Task: estimate the rev-vdW-DF2 result for CH3NCH2 adsorbed on Si-terminated IrSi(011) (axes b < a < c).
Answer: ΔZPE_ads 0.05 eV, adsorbate net charge from Bader charge analysis -0.80 e, ΔΦ (after minus before adsorption) at one adsorbate per 1.57 nm² -0.27 eV and highest unscaled harmonic adsorbate frequency ω$_{max}$ 3005 cm-1

Q: What does rev-vdW-DF2 give for CO on Ru(0001)?
A: The ΔZPE_ads is 0.07 eV, the adsorbate net charge from Bader charge analysis is -0.24 e, the ΔΦ (after minus before adsorption) at one adsorbate per 1.02 nm² is 0.19 eV and the highest unscaled harmonic adsorbate frequency ω$_{max}$ is 1955 cm-1.

Task: estimate the rev-vdW-DF2 result for CF4 adsorbed on Rh(211).
Answer: ΔZPE_ads 0.02 eV, adsorbate net charge from Bader charge analysis -0.05 e, ΔΦ (after minus before adsorption) at one adsorbate per 1.07 nm² -0.07 eV and highest unscaled harmonic adsorbate frequency ω$_{max}$ 1186 cm-1

Q: What does rev-vdW-DF2 give for Si$_{2}$Cl$_{6}$ adsorbate on Mo$_{3}$Si(110), Si-terminated?
A: The ΔZPE_ads is 0.01 eV, the adsorbate net charge from Bader charge analysis is -0.18 e, the ΔΦ (after minus before adsorption) at one adsorbate per 1.35 nm² is -0.33 eV and the highest unscaled harmonic adsorbate frequency ω$_{max}$ is 569 cm-1.

Task: estimate the rev-vdW-DF2 result for Si-terminated HfSi(210) (lattice constants b < c < a) with adsorbed Si$_{2}$H$_{6}$.
Answer: ΔZPE_ads 0.02 eV, adsorbate net charge from Bader charge analysis -0.68 e, ΔΦ (after minus before adsorption) at one adsorbate per 1.07 nm² 0.08 eV and highest unscaled harmonic adsorbate frequency ω$_{max}$ 2152 cm-1

Task: estimate the rev-vdW-DF2 result for Zn(Me-amd)(C2H5) adsorbed on Ni(111) (Me-amd: N,N'-dimethylacetamidinate) (remark: some starts fell apart, so it may be short-lived).
Answer: ΔZPE_ads 0.01 eV, adsorbate net charge from Bader charge analysis -0.31 e, ΔΦ (after minus before adsorption) at one adsorbate per 0.85 nm² -1.22 eV and highest unscaled harmonic adsorbate frequency ω$_{max}$ 3026 cm-1

Q: What does rev-vdW-DF2 give for NO adsorbed on Si-terminated tetragonal WSi2(112) (remark: the surface itself rearranges)?
A: The ΔZPE_ads is 0.06 eV, the adsorbate net charge from Bader charge analysis is -2.24 e, the ΔΦ (after minus before adsorption) at one adsorbate per 1.24 nm² is 0.15 eV and the highest unscaled harmonic adsorbate frequency ω$_{max}$ is 757 cm-1.

Q: What does rev-vdW-DF2 give for C2H2 adsorbed on Ru/Si-terminated CsCl-type RuSi(110)?
A: The ΔZPE_ads is 0.11 eV, the adsorbate net charge from Bader charge analysis is -1.45 e, the ΔΦ (after minus before adsorption) at one adsorbate per 0.97 nm² is -0.37 eV and the highest unscaled harmonic adsorbate frequency ω$_{max}$ is 3042 cm-1.

Q: What does rev-vdW-DF2 give for MoOBr$_{4}$ on Mo(321) (remark: some starts fell apart, so it may be short-lived)?
A: The ΔZPE_ads is -0.01 eV, the adsorbate net charge from Bader charge analysis is -1.94 e, the ΔΦ (after minus before adsorption) at one adsorbate per 1.11 nm² is 0.76 eV and the highest unscaled harmonic adsorbate frequency ω$_{max}$ is 464 cm-1.

Task: estimate the rev-vdW-DF2 result for CO2 adsorbed on Si-terminated MnP-type RhSi(011) (axes b < a < c).
Answer: ΔZPE_ads 0.01 eV, adsorbate net charge from Bader charge analysis -0.98 e, ΔΦ (after minus before adsorption) at one adsorbate per 1.58 nm² 0.43 eV and highest unscaled harmonic adsorbate frequency ω$_{max}$ 1704 cm-1

Q: What does rev-vdW-DF2 give for AlH2Cp adsorbed on Al/Ni-terminated NiAl(110) (remark: some starts fell apart, so it may be short-lived)?
A: The ΔZPE_ads is 0.01 eV, the adsorbate net charge from Bader charge analysis is 0.36 e, the ΔΦ (after minus before adsorption) at one adsorbate per 0.94 nm² is -0.54 eV and the highest unscaled harmonic adsorbate frequency ω$_{max}$ is 3141 cm-1.

Task: estimate the rev-vdW-DF2 result for SiFI3 adsorbed on the Co/Si-terminated CoSi(100) surface.
Answer: ΔZPE_ads -0.01 eV, adsorbate net charge from Bader charge analysis -0.43 e, ΔΦ (after minus before adsorption) at one adsorbate per 1.17 nm² 0.33 eV and highest unscaled harmonic adsorbate frequency ω$_{max}$ 798 cm-1